Calculated properties

formula & space group & case & method & heat of solution of Ti on Ir's site [eV] & heat of solution of Ti on Ir's site at saturation [eV] & change of volume by one atom of Ti on Ir's site [Å³] \\
\hline
orthorhombic B2 Ir1 & Pmmn & isolated Ti solute atom & r²SCAN & -2.38 & 0.96 & -0.9 \\